Calculated properties

Compound  Space group  Case  Theory  Remark  Result
ScCd2  P6/mmm  -  r2SCAN  -  formation enthalpy -0.28 eV per atom
Ag2ZnSnTe2Se2  #5  -  r²SCAN+rVV10  -  mass density 5.90 g/cm3; E_hull (compound itself excluded from the hull) 67 meV/atom; cohesive energy 3.04 eV per atom
FeCoGe4  Cmmm  (111) surface  RPBE  -  OH adsorption energy using the revised PBE functional of Hammer, Hansen and Nørskov -0.15 eV; OOH adsorption energy using the revised PBE functional of Hammer, Hansen and Nørskov 3.17 eV; DFT-RPBE adsorption energy of OH relative to that of OOH -3.322 eV
Zr3Ni3Sb4  #220  -  HSEsol  -  formation enthalpy -0.86 eV per atom
ScGe3  #63  -  LDA  -  total magnetic moment per atom 0.00 μB/atom
Ga7Re(BF4)8  P1  -  HSEsol  the magnetic order is undecided  total magnetic moment per atom 0.12 μB/atom
Zn3BeTe4  P-43m  -  G₀W₀@r²SCAN  -  quasi-particle gap from single-shot GW 3.16 eV
Ca3SiBr2  #71  -  r²SCAN+rVV10  -  mass density 3.00 g/cm3; E_hull (compound itself excluded from the hull) 19 meV/atom; cohesive energy 3.82 eV per atom
Zn2Mn2Nb2O9  #165  -  HSE06  -  computed smallest direct gap 3.25 eV
CrGa15Si8Te8  #5  -  r²SCAN+rVV10  -  formation enthalpy -0.13 eV per atom
spinel Dy2CdS4  -  -  r²SCAN+rVV10  -  average volume per atom 25.0 Å³ per atom
AgCd2AlSe4  #121  (001) surface plane  r²SCAN+rVV10  -  surface energy σ 0.55 J/m²